Simulation summary

| Compound | System | Theory | Remark | Result |
|---|---|---|---|---|
| amorphous 10:1:1 indium-gallium-zinc oxide | O atom (bonded to 3 In at 2.09 to 2.11 Å), quenched structure 5, no defects | LAK on r2SCAN geometries | such values missed their lab check; a learned potential made the glass | ¹⁷O QCC (C_Q) 4.73 MHz |
| In-Zn-O in the amorphous phase (In:Zn at. ratio 1:3) | O atom (bonded to 1 In and 3 Zn; 3.53 Å from the defect) at an O vacancy (charge +2; the missing O was bonded to 1 In and 3 Zn; nearest metals Zn at 2.3 Å, Zn at 2.3 Å, Zn at 2.5 Å, In at 2.5 Å and Zn at 3.1 Å) | r²SCAN | such values missed their lab check; a learned potential made the glass; includes a lasting rearrangement of the glass | ¹⁷O QCC (C_Q) -2.99 MHz; electric field gradient asymmetry parameter 0.77 |
| amorphous In-Zn oxide (In:Zn = 1:5) | O atom (bonded to 4 Zn; 3.14 Å from the defect) at interstitial H (charge +1; as a hydroxyl; nearest metals Zn at 2.3 Å, Zn at 2.4 Å, Zn at 2.6 Å, Zn at 2.7 Å and Zn at 2.8 Å) | LAK on r2SCAN geometries | such values missed their lab check; a learned potential made the glass; includes a lasting rearrangement of the glass | ¹⁷O QCC (C_Q) -3.22 MHz |
| amorphous InGaZnO$_4$ quenched at 270 K/ps | O atom (bonded to 1 In and 2 Ga; 3.25 Å from the defect) at an O vacancy with one H 2.3 Å away (charge -1; as H on metal; the missing O was bonded to 2 In and 2 Zn; the metals nearest to the vacant site are Zn at 1.6 Å, In at 1.8 Å, Zn at 1.9 Å, In at 2.3 Å and Ga at 3.4 Å) | r²SCAN | such values missed their lab check; a learned potential made the glass; it may ionize in a larger cell; metals trap two of the electrons, and in HSE06 such forms are almost never as stable as charge +1 | ¹⁷O QCC (C_Q) 4.58 MHz; electric field gradient asymmetry parameter 0.31 |
| amorphous 2:1:3 indium-gallium-zinc oxide | O atom (bonded to 4 Zn; to 3 Zn without the defect; 2.88 Å from the defect) at an O vacancy holding two H (charge 0; as two H on metals; the missing O was bonded to 3 In and 1 Zn; nearest metals In at 2.0 Å, In at 2.1 Å, Zn at 2.5 Å, In at 2.6 Å and Zn at 3.2 Å) | r²SCAN | such values missed their lab check; a learned potential made the glass | ¹⁷O QCC (C_Q) 2.18 MHz; electric field gradient asymmetry parameter 0.48 |
| Ga$_2$O$_3$ in the amorphous phase | O atom (bonded to 3 Ga at 1.87 to 2.05 Å), quenched structure 5, no defects | r2SCAN with semicore states | such values missed their lab check; a learned potential made the glass | ¹⁷O QCC (C_Q) -4.27 MHz |
| In-Ga-O in the amorphous phase (In:Ga at. ratio 3:1) | O atom (bonded to 2 In and 1 Ga; 3.17 Å from the defect) at interstitial H (charge -1; as H on metal; nearest metals In at 1.8 Å, In at 2.1 Å, In at 2.8 Å, In at 2.9 Å and In at 3.5 Å) | HSE06 on r2SCAN geometries | such values missed their lab check; a learned potential made the glass; usually not the lowest form at this charge | ¹⁷O QCC (C_Q) 5.21 MHz |
| Ga-Zn-O in the amorphous phase (Ga:Zn at. ratio 1:2) | O atom (bonded to 4 Zn; 3.41 Å from the defect) at an O vacancy (charge 0; the missing O was bonded to 1 Ga and 3 Zn; nearest metals Zn at 1.4 Å, Ga at 1.7 Å, Zn at 1.9 Å, Zn at 2.4 Å and Zn at 3.4 Å) | r²SCAN | such values missed their lab check; a learned potential made the glass | ¹⁷O QCC (C_Q) 3.88 MHz; electric field gradient asymmetry parameter 0.48 |
| Ga-Zn-O in the amorphous phase (Ga:Zn at. ratio 2:1) | O atom (bonded to 1 Ga and 2 Zn; 3.18 Å from the defect) at an O vacancy (charge 0; the missing O was bonded to 3 Ga; nearest metals Ga at 1.4 Å, Ga at 1.9 Å, Ga at 2.7 Å, Zn at 3.2 Å and Ga at 3.5 Å) | HSE06 on r2SCAN geometries | such values missed their lab check; a learned potential made the glass | ¹⁷O QCC (C_Q) 5.09 MHz |
| In-Ga-O in the amorphous phase (In:Ga at. ratio 2:1) | O atom (bonded to 2 In and 1 Ga at 1.86 to 2.21 Å), quenched structure 5, no defects | r2SCAN with semicore states | such values missed their lab check; a learned potential made the glass; the sign means little, as η is near 1 | ¹⁷O QCC (C_Q) 5.34 MHz |
| Ga-Zn-O in the amorphous phase (Ga:Zn at. ratio 1:5) | O atom (bonded to 1 Ga and 3 Zn; 3.12 Å from the defect) at an O vacancy holding one H (charge -1; as H on metal; the missing O was bonded to 2 Ga and 1 Zn; nearest metals Ga at 1.4 Å, Ga at 1.6 Å, Zn at 1.7 Å, Zn at 3.2 Å and Zn at 3.3 Å) | LAK on r2SCAN geometries | such values missed their lab check; a learned potential made the glass; it may ionize in a larger cell; metals trap two of the electrons, and in HSE06 such forms are almost never as stable as charge +1 | ¹⁷O QCC (C_Q) 1.39 MHz |
| In-Ga-O in the amorphous phase (In:Ga at. ratio 1:5) | O atom (bonded to 3 Ga at 1.84 to 1.92 Å), quenched structure 3, no defects | r2SCAN with semicore states | such values missed their lab check; a learned potential made the glass | ¹⁷O QCC (C_Q) 7.19 MHz |
| amorphous In-Ga-Zn oxide (In:Ga:Zn = 3:2:1) | O atom (bonded to 2 In, 1 Ga and 1 Zn; to 1 In, 1 Ga and 1 Zn without the defect; 3.34 Å from the defect) at an O vacancy (charge +2; the missing O was bonded to 1 In and 2 Ga; nearest metals Ga at 1.7 Å, In at 2.4 Å, Ga at 2.9 Å, Ga at 3.0 Å and In at 3.4 Å) | LAK on r2SCAN geometries | such values missed their lab check; a learned potential made the glass; includes a lasting rearrangement of the glass | ¹⁷O QCC (C_Q) 2.36 MHz |
| In-Ga-O in the amorphous phase (In:Ga at. ratio 1:2) | O atom (bonded to 1 In and 3 Ga at 1.92 to 2.23 Å), quenched structure 8, no defects | LAK on r2SCAN geometries | such values missed their lab check; a learned potential made the glass | ¹⁷O QCC (C_Q) -1.95 MHz |
| amorphous 2:1:2 indium-gallium-zinc oxide | O atom (bonded to 2 In, 1 Ga and 1 Zn; 2.88 Å from the defect) at an O vacancy (charge +2; the missing O was bonded to 2 In, 1 Ga and 1 Zn; nearest metals Ga at 1.6 Å, Zn at 1.9 Å, In at 2.5 Å, In at 2.7 Å and In at 3.3 Å) | HSE06 on r2SCAN geometries | such values missed their lab check; a learned potential made the glass; includes a lasting rearrangement of the glass | ¹⁷O QCC (C_Q) -3.21 MHz |
| In-Ga-O in the amorphous phase (In:Ga at. ratio 1:1) | O atom (of a hydroxyl; neighbours Ga at 1.92 Å (which has 4 O), Ga at 1.98 Å (4 O); H at 0.977 Å; 0.98 Å from the defect) at interstitial H (charge +1; as a hydroxyl; nearest metals Ga at 2.4 Å, Ga at 2.5 Å, Ga at 2.5 Å, Ga at 2.6 Å and In at 3.2 Å) | r²SCAN | such values missed their lab check; a learned potential made the glass | ¹⁷O QCC (C_Q) 6.13 MHz; electric field gradient asymmetry parameter 0.73 |
| Ga-Zn-O in the amorphous phase (Ga:Zn at. ratio 5:1) | O atom (bonded to 2 Ga and 2 Zn; 3.97 Å from the defect) at an O vacancy holding two H (charge +2; as one H on metal and a hydroxyl; the missing O was bonded to 3 Ga; nearest metals Ga at 1.9 Å, Ga at 2.0 Å, Ga at 2.1 Å, Zn at 3.0 Å and Ga at 3.1 Å) | HSE06 on r2SCAN geometries | such values missed their lab check; a learned potential made the glass | ¹⁷O QCC (C_Q) 2.01 MHz |
| amorphous 1:3:6 indium-gallium-zinc oxide | O atom (bonded to 1 Ga and 2 Zn; 3.91 Å from the defect) at interstitial H (charge -1; as a hydroxyl; nearest metals Zn at 2.6 Å, Zn at 2.6 Å, Zn at 2.6 Å, Ga at 2.6 Å and Zn at 2.8 Å) | LAK on r2SCAN geometries | such values missed their lab check; a learned potential made the glass; it may ionize in a larger cell; metals trap two of the electrons, and in HSE06 such forms are almost never as stable as charge +1; includes a lasting rearrangement of the glass | ¹⁷O QCC (C_Q) 4.41 MHz |
| amorphous In-Ga-Zn oxide (In:Ga:Zn = 1:2:1) | O atom (bonded to 2 In, 1 Ga and 1 Zn; 2.54 Å from the defect) at interstitial H (charge +1; as a hydroxyl; nearest metals Zn at 2.4 Å, Ga at 2.5 Å, In at 2.7 Å, Zn at 2.8 Å and Zn at 2.9 Å) | LAK on r2SCAN geometries | such values missed their lab check; a learned potential made the glass | ¹⁷O QCC (C_Q) 3.84 MHz |
| Ga-Zn-O in the amorphous phase (Ga:Zn at. ratio 1:1) | O atom (bonded to 2 Ga and 1 Zn; 2.20 Å from the defect) at an O vacancy holding one H (charge -1; as H on metal; the missing O was bonded to 2 Ga and 2 Zn; nearest metals Ga at 1.1 Å, Ga at 1.7 Å, Zn at 2.3 Å, Zn at 2.4 Å and Zn at 3.5 Å) | LAK on r2SCAN geometries | such values missed their lab check; a learned potential made the glass; metals trap two of the electrons | ¹⁷O QCC (C_Q) 5.32 MHz |
| In$_2$O$_3$ in the amorphous phase | O atom (bonded to 4 In at 2.13 to 2.28 Å) (the higher in coupling of 2 such), quenched structure 7, no defects | r2SCAN with semicore states | such values missed their lab check; a learned potential made the glass | ¹⁷O QCC (C_Q) 1.32 MHz |
| amorphous In-Zn oxide (In:Zn = 2:1) | O atom (bonded to 4 In; 3.72 Å from the defect) at two interstitial H from a split H2 (charge 0; as one H on metal and a hydroxyl; the metals nearest to either H are Zn at 1.6 Å, Zn at 1.7 Å, In at 2.6 Å, Zn at 2.6 Å and In at 2.6 Å) | HSE06 on r2SCAN geometries | such values missed their lab check; a learned potential made the glass | ¹⁷O QCC (C_Q) -1.58 MHz |
| amorphous In-Zn oxide (In:Zn = 1:2) | O atom (bonded to 1 In and 3 Zn; 3.31 Å from the defect) at an O vacancy holding one H (charge +1; as H on metal; the missing O was bonded to 2 In and 2 Zn; nearest metals Zn at 1.9 Å, In at 2.3 Å, Zn at 2.6 Å, In at 2.7 Å and Zn at 3.1 Å) | LAK on r2SCAN geometries | such values missed their lab check; a learned potential made the glass | ¹⁷O QCC (C_Q) -2.30 MHz |
| amorphous 1:3:2 indium-gallium-zinc oxide | O atom (bonded to 1 In and 2 Ga; to 1 In, 2 Ga and 1 Zn without the defect; 2.46 Å from the defect) at interstitial H (charge -1; as H on metal; nearest metals In at 1.9 Å, Ga at 1.9 Å, Zn at 2.0 Å, Ga at 3.1 Å and Ga at 3.3 Å) | r²SCAN | such values missed their lab check; a learned potential made the glass; usually not the lowest form at this charge | ¹⁷O QCC (C_Q) 5.07 MHz; electric field gradient asymmetry parameter 0.61 |
| amorphous 2:3:1 indium-gallium-zinc oxide | O atom (neighbours Ga at 1.90 Å (which has 3 O), In at 2.15 Å (6 O), In at 2.20 Å (5 O); 3.25 Å from the defect) at an O vacancy (charge 0; the missing O was bonded to 2 Ga and 1 Zn; nearest metals Ga at 1.6 Å, Ga at 1.7 Å, Zn at 2.7 Å, Ga at 3.4 Å and Zn at 3.5 Å) | r²SCAN | such values missed their lab check; a learned potential made the glass | ¹⁷O QCC (C_Q) 4.90 MHz; electric field gradient asymmetry parameter 0.41 |
| amorphous 5:1:6 indium-gallium-zinc oxide | O atom (bonded to 3 In; 2.80 Å from the defect) at an O vacancy with one H 3.7 Å away (charge -1; as H on metal; the missing O was bonded to 2 In and 2 Zn; the metals nearest to the vacant site are Zn at 1.8 Å, In at 2.0 Å, Zn at 2.3 Å, In at 2.7 Å and In at 3.4 Å) | r²SCAN | such values missed their lab check; a learned potential made the glass; it may ionize in a larger cell; metals trap two of the electrons, and in HSE06 such forms are almost never as stable as charge +1 | ¹⁷O QCC (C_Q) 4.43 MHz; electric field gradient asymmetry parameter 0.31 |
| amorphous In-Ga-Zn oxide (In:Ga:Zn = 1:4:1) | O atom (bonded to 1 In, 1 Ga and 1 Zn; 2.72 Å from the defect) at an O vacancy holding one H (charge +1; as H on metal; the missing O was bonded to 1 In and 2 Ga; nearest metals Ga at 2.0 Å, In at 2.1 Å, Ga at 2.2 Å, Ga at 3.1 Å and In at 3.6 Å) | LAK on r2SCAN geometries | such values missed their lab check; a learned potential made the glass | ¹⁷O QCC (C_Q) 5.42 MHz |
| amorphous In-Zn oxide (In:Zn = 1:1) | O atom (bonded to 3 In and 1 Zn; 2.86 Å from the defect) at an O vacancy holding two H (charge 0; as two H on metals; the missing O was bonded to 3 In; nearest metals In at 1.9 Å, In at 2.3 Å, In at 2.4 Å, Zn at 3.2 Å and Zn at 3.3 Å) | LAK on r2SCAN geometries | such values missed their lab check; a learned potential made the glass; includes a lasting rearrangement of the glass | ¹⁷O QCC (C_Q) 1.98 MHz |
| amorphous 1:1:4 indium-gallium-zinc oxide | O atom (bonded to 1 In, 1 Ga and 1 Zn; 2.71 Å from the defect) at interstitial H (charge +1; as a hydroxyl; nearest metals Zn at 2.4 Å, In at 2.5 Å, Zn at 2.5 Å, In at 2.6 Å and Zn at 2.7 Å) | r²SCAN | such values missed their lab check; a learned potential made the glass; includes a lasting rearrangement of the glass; the sign means little, as η is near 1 | ¹⁷O QCC (C_Q) -2.95 MHz; electric field gradient asymmetry parameter 0.95 |